hexagonal Mn3Ge (P63/mmc, No. 194); DFT (r2SCAN); mean density of states in a window of roughly ±0.4 eV centred on E_F: 0.708 states/eV per atom; degree of spin polarisation around E_F: -30.12 %; maximum site-projected spin moment: 3.504 μB; vs expt.: ordered moment 2 μB (hexagonal, for Mn, neutron diffraction)
rhombohedral SrPdF6(11-20) surface (R-3m, No. 166), 7.3 Å thin film; DFT (r2SCAN); IP: 9.0 eV
rhombohedral BaRh2In(10-10) surface (R-3m, No. 166), 8.0 Å thin film; hybrid DFT (HSE06); work function φ: 3.2 eV
La6Ir2PtNi (R3), Au substituting for Pt, 1 in 4; SevenNet-l3i5 (machine-learned potential); substitution energy E_sub: 0.9 eV